zinc-blende Cd0.75Hg0.25Te as a random alloy by r2SCAN => cell parameter a 6.562 Å, ⟨d(Cd-Te)⟩ 2.839 Å, ⟨d(Hg-Te)⟩ 2.847 Å
surface Co(CH2CHCH2)(CO)3 splitting into Co(CO)3 and CH2CHCH2, all adsorbed, on Co/Si-terminated CoSi(100) precovered with 2.6 CH2CHCH2 per nm², 1.56 nm² cell by harmonic transition-state theory on r2SCAN+rVV10//rev-vdW-DF2 (remark: the same calculation in rev-vdW-DF2 missed its lab check on clean surfaces' barriers; the slab's lower magnetic state isn't used; may be too fast, as any rise to the separated fragments isn't counted) => log10(kf/s⁻¹) at 200 °C 0.1, log10(kf/s⁻¹) at 300 °C 2.6, log10(kf/s⁻¹) at 400 °C 4.3
reaction Ru(Me-amd)2(CO)2(g) + Al(CH3)3(g) → RuAl(s) + 7/2 C2H4(g) + 4 HCN(g) + 2 CO(g) + 9/2 H2(g), Me-amd: N,N'-dimethylacetamidinate by ωB97M(2) with measured sublimation enthalpies and rev-vdW-DF2's formation energy of the solid (remark: the same calculation in ωB97M-V missed its lab check) => 298 K reaction enthalpy 7.86 eV
bare C54-TiSi2(001), Cl atom (bonded to Ti of the surface) of reacted SiMe2Cl2 (split into C2H6ClSi (on Si and Ti) and Cl (on Ti)), coverage 0.64 per nm² by r2SCAN ΔSCF on r2SCAN+rVV10 geometries (remark: not checked against measurements; the thin slab distorts; the surface is metastable, as it has a lower form; other products may be lower) => core-level Cl 2p3/2 binding-energy shift (relative to Cl bonded to Si in gaseous SiMe2Cl2, after adding the adsorbate-free surface's work function) -3.91 eV, initial-state part of the Cl 2p3/2 shift (relative to Cl bonded to Si in gaseous SiMe2Cl2, after adding the adsorbate-free surface's work function) -1.10 eV, final-state (screening) part of the Cl 2p3/2 shift (relative to Cl bonded to Si in gaseous SiMe2Cl2, after adding the adsorbate-free surface's work function) -2.81 eV
Cl-doped InAs (F-43m, 5.6×10²⁰ cm⁻³, 3.12% of As sites substituted), periodic array of neutral dopants, at the undoped r2SCAN+rVV10 lattice, site symmetry mm2, no spin-orbit coupling by TASK on r2SCAN geometries (remark: not checked against measurements; the host is distorted throughout the cell) => root-mean-square matrix element for electron scattering by dopants, multiplied by the cell volume, at wavevector transfer 0.90 Å⁻¹ and 1.27 eV from the band edge 110 eV Å³
W (Im-3m), randomly placed S atoms on W sites, 12.0 per 100 lattice sites by LDA on PBEsol geometries (remark: not fully relaxed) => Fermi-level DOS per atom 0.53 states/(eV atom)
wurtzite GaN, pair made of nitrogen-site fluorine and a gallium monovacancy, in its lowest form at each charge by HSE06 (remark: not checked against measurements) => Fermi level above EV at which the stable charge state changes between 0 and -1, for a hydrostatic volume change of -1.5% 1.560 eV, Fermi level above EV at which the stable charge state changes between 0 and -1, for a hydrostatic volume change of +1.5% 1.562 eV, defect level E(0/-1) − Ev, (001) biaxial strain of -2% 1.523 eV, defect level E(0/-1) − Ev, (001) biaxial strain of +2% 1.454 eV, thermodynamic transition level (0/-1) relative to the valence band maximum, uniaxial stress along [100] giving -1% strain, energetically preferred orientation 1.537 eV, thermodynamic transition level (0/-1) relative to the valence band maximum, uniaxial stress along [100] giving +1% strain, energetically preferred orientation 1.539 eV
a shorted capacitor of polar (Pca21) HfO2 (001) between N-ended TaN(111) electrodes, 8 cation planes thick, rock-salt TaN strained to fit the film, abrupt single-domain model, polarization counted from cubic fluorite by RPBE on r2SCAN+rVV10 geometries (remark: the same calculation in HSE06 missed its lab check; an electrode reconstructed) => electron Schottky barrier height with polarization pointing away from the interface 1.42 eV, electron SBH at the interface on the head side of the polarization vector 3.39 eV, hole barrier height for polarization directed toward the interface 1.29 eV
α-cristobalite SiO2(101) with 4.9 single silanols per nm², loss peak (mostly the O-H stretch of weakly hydrogen-bonded OH bonded to Si; the lower in wavenumber of 2 such) in the infrared difference spectrum (after less before, reacting groups only, field normal to the surface, 20 cm-1 line width) of the step O-H* + Si(nPr)(OMe)3 → O-Si(OMe)3* + C3H8, 1.6 nm² cell by r2SCAN+rVV10 (remark: not checked against measurements; the product may have lower forms) => equivalent single-line IR intensity of the bleach (peak-height basis, per cell) 52 km/mol
clean NiSi(010) surface (indexed in Pnma with b as the shortest axis), surface Ni atom (bonded to 4 Si, and to Cl of the adsorbate; 0.2 Å above the adsorbate-free surface's top heavy atom) beside intact adsorbed InCl3, coverage 0.89 per nm² by PBEsol ΔSCF on r2SCAN+rVV10 geometries (remark: its lab check passed, but had no case like this; the thin slab distorts; the surface is metastable, as it has a lower form; partly dissociated, with a bond stretched by over 18%; its calibration, in a metal, may not carry over; at best metastable, as a reacted form is lower) => Ni 2p3/2 binding energy (referenced to the Fermi level, calibrated to one measured line) 852.88 eV
unmodified copper (100), ordered monolayer of the carboxylic acid C7HF5O2 (R-COOH → RCOO* + ½ H2, R = pentafluorophenyl), 3.16 molecules per nm², 2 per cell by optB88-vdW on rev-vdW-DF2 geometries (remark: not checked against measurements; noisy by about 0.05 eV) => work function of the unfunctionalized surface 4.82 eV
non-crystalline In–Ga–Zn oxide with [In]:[Ga]:[Zn] = 10:1:1, O atom (bonded to 4 In; 3.82 Å from the defect) at an O vacancy holding one H (charge +1; as H on metal; the missing O was bonded to 2 In and 1 Ga; nearest metals Ga at 2.0 Å, In at 2.3 Å, In at 2.7 Å, Zn at 3.7 Å and Ga at 3.8 Å) by HSE06 on r2SCAN geometries (remark: such values missed their lab check; a learned potential made the glass) => ¹⁷O quadrupolar coupling constant C_Q -2.88 MHz
rhombohedral YOF (R-3m, rhombohedral), yttrium-site silver by r2SCAN (remark: this charge state isn't settled) => Bader charge of the Ag atom in charge state +3 1.25 e, Bader charge of the Ag atom in charge state 0 1.22 e
Ru(0001) (clean surface), C atom (in C2H6N; bonded to 3 H and N; one of 2 alike) of the adsorbed product of the step SiMe3(NMe2) → SiMe3* + NMe2*, coverage 0.99 per nm² by r2SCAN on r2SCAN+rVV10 geometries (remark: the product may have lower forms) => Bader charge on C in the ground state 0.37 e
clean rutile TiO2(110), reaction TiCl4 → TiCl3* + Cl* (dissociative adsorption), 1.15 nm² cell by RPBE//r2SCAN+rVV10 (remark: not checked against measurements; sensitive to the slab's thickness) => E_ads before reaction (negative = bound) 0.40 eV, reaction energy ΔE, separated reactants → product -0.27 eV, reaction energy relative to the separated reactants, product at the best site found -0.32 eV
one W interstitial in organosilicate glass (SiCOH) with one CH3 per Si, charge +2, Fermi level at mid-gap, mean over cells' lowest sites by r2SCAN (remark: not checked against measurements; the glass is a bond-switching model) => incorporation energy with respect to bulk W 7.64 eV, insertion energy relative to an isolated W atom -0.29 eV
gaseous InH2(PH3), name: dihydrido(phosphine)indium by binary-encounter-Bethe (BEB) theory on G0W0 levels//ωB97X-D3(BJ) (remark: not checked against measurements) => total electron impact ionisation cross-section at 8 eV 0.344 Å², total electron impact ionisation cross-section at 10 eV 0.863 Å², total electron impact ionisation cross-section at 12 eV 1.76 Å², total electron impact ionisation cross-section at 15 eV 3.18 Å², total electron impact ionisation cross-section at 20 eV 5.69 Å², total electron impact ionisation cross-section at 30 eV 8.73 Å²
non-crystalline In–Ga–Zn oxide with [In]:[Ga]:[Zn] = 1:4:1, O atom (neighbours Ga at 1.85 Å (which has 4 O), Ga at 1.88 Å (4 O), Ga at 1.89 Å (4 O); 2.5 Å from the defect) at an O vacancy holding one H (charge +1; as H on metal; the missing O was bonded to 3 Ga; nearest metals Ga at 1.8 Å, Ga at 2.0 Å, Ga at 2.5 Å, Ga at 3.4 Å and In at 3.6 Å) by r2SCAN ΔSCF (remark: not checked against measurements; a learned potential made the glass; without the cell's charged background, about 0.2 eV higher per unit of positive charge) => O 1s XPS binding energy shift vs. the mean over O atoms in the defect-free film 1.03 eV
ferroelectric orthorhombic HfO2, pair made of hafnium-site aluminum and oxygen-site nitrogen, charge +1, spin 1/2, on the O site with 3 Hf at a mean 2.10 Å, about C1 symmetry, nucleus: Hf with 7 O at 2.05 to 2.27 Å, 3.06 Å from the atom with the most spin by r2SCAN on HSE06 geometries (remark: the electron may be partly the host's own; the isotropic part lacks core polarization) => A_iso(¹⁷⁷Hf) 28.0 MHz, dipolar ¹⁷⁷Hf hyperfine coupling constant T (A∥ = a_iso + 2T) 2.16 MHz
cubic ZnS (F-43m) with Cl at 6.25% of the S positions and a dopant density of 1.6 × 10²¹ /cm³, periodic array of neutral dopants, at the undoped r2SCAN lattice, no spin-orbit coupling by LAK on r2SCAN geometries (remark: the same calculation in HSE06 missed its lab check; the sampled k-points may miss some valleys) => Fermi level position above the VBM 4.156 eV, doping-induced increase in optical bandgap 1.113 eV
clean GaAs(110), reaction AsH3(g) → AsH2* + H* (dissociative adsorption; AsH2 goes to the Ga atom and H to the As atom) at two top atoms that face each other across a trough (bare Ga and bare As), 1.35 nm² cell by r2SCAN+rVV10 (remark: not checked against measurements) => E_ads before reaction (negative = bound) -0.66 eV, reaction energy ΔE, separated reactants → product -0.45 eV
LaAlO3 with an amorphous structure, reaction La-O + H2 → La-H + H-O of one molecule with one La-O bond, at one 2.22 Å bond picked for a low product, with the attacked La bonded to 6 O, and the leaving O to 3 La at angles of 118° and 127° to the bond by r2SCAN+rVV10 (remark: a learned potential made the glass) => calculated Γ-point band gap of the cell before the molecule is introduced 4.14 eV, calculated Eg(Γ) of the cell in the reactant complex 4.27 eV
intermediate in the aqueous cleavage of the Si-O bond of Si(CH3)(OH)2-OSiH3 (a cluster model of a low-k organosilicate) by HF, 1 further explicit water, etchant at 1 mol/L, associative path; at this point: adduct by ωB97M-V/SMD//B3LYP-D4 => Si(central)–O(leaving) Wiberg index 0.57, IAO net charge q(Si) of the central atom 1.84 e, partial charge on the leaving oxygen from intrinsic atomic orbital analysis -1.05 e, WBI(Si–F, new bond) 0.47
cleavage of Si-O in Si(CH2CH2CF3)(OH)2-OSiH3(aq) under acid hydrolysis by H3O⁺, cluster model of a low-k dielectric film or silane monolayer, 3 further explicit waters, etchant at 1 mol/L, associative path by LC-ωPBE-D3(BJ)/SMD//B3LYP-D4 (remark: this method missed its lab check; probably too high, as the hydronium must stay beside the bond) => G_rel of the reactant complex (RC) at 25 °C, with the infinitely separated reactants set to zero 44.4 kJ/mol, free energy of TS1 with respect to the isolated reactants at 25 °C (Si–O formation with 2 H transfers) 95.2 kJ/mol, Gibbs energy of the addition intermediate at 25 °C measured from the isolated reactants 82.2 kJ/mol, Gibbs free energy ΔG at 25 °C of the second transition state, in which the Si–O bond breaks and H is transferred, referenced to infinitely separated reactants 97.9 kJ/mol, G_rel of the product complex (25 °C, reference: infinitely separated reactants) 56.5 kJ/mol
interstitial H near the interface of Al2O3 on Si(001), 0.5 Å into the amorphous Al2O3 from interface 1, the upper (001) face of Si against Al2O3, bonded to 1 O at charge +1, bonded to 1 Al at charge -1, Fermi level at the VBM of Si, against H2 molecules by HISS (remark: one site in one model; its depth differs with its charge; not checked against measurements) => E_f (q = +1) -0.66 eV
Ge-O hydrolysis step in acidic wet etching of GeO2 (modeled by the Ge(OGeH3)(OH)2-OGeH3 cluster) with aqueous H3O⁺, 3 further explicit waters, etchant at 1 mol/L, associative path by PBE0-D3(BJ)/SMD//B3LYP-D4 (remark: this method missed its lab check; in ωB97M-V/SMD it lies below a neighboring minimum, so is no barrier from that side; probably too high, as the hydronium must stay beside the bond) => relative free energy of the second transition structure (H transfer) at 25 °C, with the sum of the isolated reactants set to zero 43.3 kJ/mol
product complex of the gas-phase ligand exchange Cu(P(CH3)3)(acac) + Al(CH3)3 → Cu(P(CH3)3)(CH3) + Al(acac)(CH3)2, singlet; acac: acetylacetonate by ωB97X-D3(BJ) => d(Al–O) for the bond formed by the reaction 1.84 Å, Mayer bond order of the new Al–O bond made by the reaction 1.37
non-crystalline In–Ga–Zn oxide with [In]:[Ga]:[Zn] = 2:1:3, O atom (bonded to 1 In and 3 Zn; 2.95 Å from the defect) at an O vacancy holding two H (charge 0; as two H on metals; the missing O was bonded to 4 In; nearest metals In at 2.2 Å, In at 2.3 Å, In at 2.4 Å, In at 2.8 Å and Zn at 3.0 Å) by HSE06 on r2SCAN geometries (remark: such values missed their lab check; a learned potential made the glass) => ¹⁷O quadrupolar coupling constant C_Q -1.81 MHz
the aqueous cleavage of the Si-N bond of Si(NHSiH3)(NH2)2-NHSiH3 (a cluster model of silicon nitride) by H3PO4 with H3O⁺, 3 further explicit waters, etchant at 1 mol/L, its parts already together, associative path by ωB97M-V/C-PCM//B3LYP-D4 (remark: this method missed its lab check) => G_rel of the reactant complex (RC) at 25 °C, with the infinitely separated reactants set to zero -16.1 kJ/mol, first transition-state free energy referenced to the reactants at infinite separation (silicon–oxygen bond formation, 25 °C) -3.1 kJ/mol, free energy of intermediate 1 (adduct) at 25 °C with respect to the separated reactants -78.5 kJ/mol, relative free energy of the second transition structure (H transfer) at 25 °C, with the sum of the isolated reactants set to zero -43.6 kJ/mol, relative free energy at 25 °C of the adduct formed as the second intermediate, with the sum of the isolated reactants set to zero -54.0 kJ/mol, relative Gibbs energy of the third transition state (hydrogen transfer, 25 °C, separated reactants = 0) -31.3 kJ/mol
chlorine-on-oxygen substitutional defect in amorphous indium-gallium-zinc oxide (In:Ga:Zn molar ratio of 2:1:2), at an O site originally bonded to Zn at 2.03 Å, Zn at 2.08 Å, In at 2.11 Å, In at 2.25 Å by r2SCAN (remark: a learned potential made the glass; not checked against measurements; one site in one model; a lower form exists; includes a lasting rearrangement of the glass) => Fermi level, counted upwards from the conduction band minimum, at which the ion takes two electrons and parts into a neutral O vacancy and a distant ion (charge +1) 0.96 eV
aluminum–gadolinium co-doped tetragonal HfO2 (P42/nmc), on 6.25% and 6.25% of cation sites respectively, with 3.12% of O sites vacant as compensation, stress-free, one quasi-random Hf28Al2Gd2O62 cell by PBEsol (remark: the same calculation in r2SCAN+rVV10 missed its lab check; the tetragonal cell is distorted, and is tetragonal only on average) => ⟨ε^S⟩, static relative permittivity 27.4, ε_min^S (static, smallest principal value) 23.8, intermediate principal value of the clamped static dielectric tensor 25.5, highest principal static k value at fixed strain 33.0
vacuum-separated Hf0.5Zr0.5O2 (101) slab containing 5 cation planes and constructed from the tetragonal structure (space group P42/nmc), indexed on a 3.6 × 3.6 × 5.2 Å cell, Hf and Zr in alternate planes, with 1 × (O replaced by 2 F) on each face per 45 Å² cell by r2SCAN on r2SCAN+rVV10 geometries (remark: not checked against measurements; the bare film is only metastable) => ΔE per O → 2 F exchange vs. the bare slab (HF in, H2O out, negative if favorable) -2.604 eV